Simulation summary

HSE06 run on TiRhCu (I4mm) finished: density of states within about 0.2 eV of the Fermi energy = 0.202 states/eV per atom, average v_F = 4.526 10⁵ m/s
EAM (force field) run on Ni2AuCu8 (C2/m) finished: arithmetic mean of the Voigt and Reuss shear moduli = 40.83 GPa, Young's modulus E in the Hill approximation = 109.2 GPa, Poisson's ratio (Voigt–Reuss–Hill average) = 0.338, polycrystalline longitudinal sound velocity = 4.032 km/s, aggregate shear-wave velocity V_S = 1.996 km/s, Debye temperature from elastic constants = 290.4 K